{"formula": "sp²-bonded amorphous BN", "case": "reaction B-N + HF → B-F + H-N of one molecule with one B-N bond, single representative site, initially r(B–N) = 1.46 Å, 3 N on the attacked B, 3 B on the leaving N, angles to the bond 121°/129°, final state (FS)", "xc": "r2SCAN+rVV10", "remark": "the glass is a bond-switching model", "Bader charge of the attacked B [e]": 2.34, "Bader charge of the leaving N [e]": -1.92, "Bader charge of the molecule's F [e]": -0.86, "Bader charge of the transferred H [e]": 0.41}
{"formula": "amorphous SiBCN (hydrogen content 8 at.%, cell composition Si28B24N54C8H10)", "case": "reaction B-C + H2 → B-H + H-C of one molecule with one B-C bond, at one 1.55 Å bond picked as typical, with the attacked B bonded to 2 N and 1 C, and the leaving C to 2 B and 2 Si at angles of 99°, 111° and 118° to the bond, before the molecule comes", "xc": "r2SCAN+rVV10", "remark": "the glass is a bond-switching model", "Bader charge of the attacked B [e]": 2.18, "Bader charge of the leaving C [e]": -2.74}
{"formula": "amorphous Si30B8O72 (borosilicate glass, 4 B : 15 Si)", "case": "reaction B-O + NH3 → B-NH2 + H-O of one molecule with one B-O bond, at one 1.36 Å bond picked as typical, with the attacked B bonded to 3 O, and the leaving O to 1 B and 1 Si at an angle of 143° to the bond, before the molecule comes", "xc": "r2SCAN+rVV10", "remark": "the glass is a bond-switching model", "Bader charge of the attacked B [e]": 2.43, "Bader charge of the leaving O [e]": -1.63}
{"formula": "Si28B6P4O75 glass (a borophosphosilicate with Si, B and P in the atomic proportions 14:3:2)", "case": "reaction B-O + HF → B-F + H-O of one molecule with one B-O bond, at the transition state for a representative 1.36 Å B–O bond, attacked B coordinated by 3 O, leaving O by 1 B and 1 Si at 127° to the bond", "xc": "r2SCAN+rVV10", "remark": "the glass is a bond-switching model; the attacked bond doesn't fully break", "Bader charge of the attacked B [e]": 2.45, "Bader charge of the leaving O [e]": -1.55, "Bader charge of the molecule's F [e]": -0.77, "Bader charge of the transferred H [e]": 0.69}